First-principles data

compound  symmetry  case  theory  remark  result
Li2BeH4 (lithium tetrahydroberyllate)  P21/c  electron carriers  HSE06 + spin-orbit coupling  -  maximum power factor per unit relaxation time (PF/τ) at 300 K 3.7 ×10¹⁰ W/(m K² s); maximum power factor per unit relaxation time (PF/τ) at 600 K 10 ×10¹⁰ W/(m K² s); maximum power factor per unit relaxation time (PF/τ) at 900 K 16 ×10¹⁰ W/(m K² s)
La2BiCuSe5  Cmc21  -  r2SCAN+rVV10  -  spontaneous polarization 20.1 μC cm⁻²; upper bound on the polarization switching barrier 51.0 meV atom⁻¹; upper bound to the double-well depth of the polar distortion 51.0 meV atom⁻¹; upper limit on the intrinsic ferroelectric switching field Esw 25.9 MV/cm; energy difference ΔE (non-polar reference minus polar structure) 51.0 meV atom⁻¹
Ni2HfSb  P63/mmc  -  PBEsol + spin-orbit coupling  -  Tc (μ* = 0.10) 0.79 K; Tc (μ* = 0.16) 0.13 K
Ca2Ga2O2Se3  P-3m1  temperature: 600 K  r2SCAN+rVV10  -  a-axis lattice thermal conductivity 5.3 W/mK; lattice contribution to the b-axis thermal conductivity 5.3 W/mK; lattice thermal conductivity κl in the c direction 0.65 W/mK
CaMoSbO6  C2/c  temperature: 300 K  r2SCAN+U  -  lattice thermal conductivity 3.3 W/mK; monoisotopic lattice thermal conductivity 3.3 W/mK; κph with boundary scattering for 100 nm grains 2.6 W/mK; lattice thermal diffusivity 1.4 mm²/s; volumetric heat capacity at constant volume 2.34 MJ/(m³ K); anharmonic linewidth/frequency (heat-capacity-weighted, %) 3.1
SbAsP2  Cm  -  r2SCAN+rVV10 and r2SCAN  -  maximum e33 over all directions 0.67 C m⁻²; maximum d33 over all directions 31.9 pC/N; largest shear piezoelectric strain coefficient 58.6 pC/N; hydrostatic piezoelectric strain coefficient (magnitude) 14.8 pC/N; maximum longitudinal piezoelectric voltage coefficient 156 mV m/N; maximum piezoelectric coupling k² for the thickness mode 6.7 %
Bi2SnSe4  R-3m  electron carriers  HSE06 + spin-orbit coupling  -  Seebeck coefficient S at T = 300 K and doping concentration 1e+18 cm⁻³ -245 μV K⁻¹; Seebeck coefficient S at T = 300 K and doping concentration 1e+19 cm⁻³ -103 μV K⁻¹; Seebeck coefficient S at T = 300 K and doping concentration 1e+20 cm⁻³ -38 μV K⁻¹
TbRhO3  Pnma  temperature: 300 K  r2SCAN  -  cubic-to-harmonic force ratio in percent at classical thermal displacements 15; percent 4-phonon contribution to τ⁻¹ of heat-carrying phonons 19; percent of lattice heat conduction due to interband phonon tunneling 6
PbSe  Cm  at 300 K  r2SCAN+rVV10  -  ω at 50% κph accumulation (100 nm grains) 28 cm⁻¹; ω at 90% κph accumulation (100 nm grains) 63 cm⁻¹
Zn7P10  Fdd2  mobile holes (h⁺)  HSE06 + spin-orbit coupling  -  maximum power factor per unit relaxation time (PF/τ) at 300 K 8.3 ×10¹⁰ W/(m K² s); maximum power factor per unit relaxation time (PF/τ) at 600 K 18 ×10¹⁰ W/(m K² s); maximum power factor per unit relaxation time (PF/τ) at 900 K 25 ×10¹⁰ W/(m K² s)
Cs2PdAs2  Cmcm  -  r2SCAN + spin-orbit coupling  The undoped crystal's own electrons and holes change the coefficient by 10 μV/K or more up to 10¹⁹ per cm³ at 900 K, and the second set's often at heavier doping and lower temperature too. Those values hang on the gap, and on giving electrons and holes the same relaxation time. r2SCAN usually makes a gap too narrow. HSE06 gives these bands a gap of 1.40 eV  intrinsic carrier concentration ni at T = 600 K 2.4e+16 cm^-3; intrinsic carrier concentration ni at T = 900 K 1.2e+18 cm^-3
schafarzikite-type MgSb2O4  -  -  r2SCAN  -  average on-site IFC (Mg) 174 N/m; average on-site IFC (Sb) 341 N/m; average on-site IFC (O) 208 N/m